Computed values

Li₅Ni₂H₁₃ (space group P4/m); r²SCAN; crystal density: 1.59 g/cm^3; ΔE vs. competing phases: 84 meV per atom; cohesion energy: 2.58 eV atom⁻¹
Pt2HfGe (space group P63/mmc); r²SCAN; heat of formation: -0.9 eV atom⁻¹
RbTlSe₂ (space group I4̄m2); r2SCAN+rVV10; V/N: 32 A^3/atom
α-NaFeO2-type SrHfN₂; r2SCAN+rVV10; crystal density: 8.63 g/cm^3; ΔE vs. competing phases: -90 meV per atom; cohesion energy: 6.23 eV atom⁻¹
SrBeWO5 (space group C2/c); r2SCAN+U; crystal density: 6.21 g/cm^3; ΔE vs. competing phases: 133 meV per atom
AlVO₃ (space group R3c); r2SCAN+rVV10; net spin moment: 0.4 μB/atom
Mn3Cr2F12 (space group R-3); r2SCAN+U; maximum local moment m_max: 4.24 μ_B; spontaneous magnetization: 0.00 T; energy change from FM to the most stable non-FM ordering: -3 meV per magnetic atom
MoCrBH (space group P4/mbm); r²SCAN; crystal density: 7.62 g/cm^3; ΔE vs. competing phases: 145 meV per atom; cohesion energy: 4.53 eV atom⁻¹; electronic DOS g(EF): 0.62 per eV per atom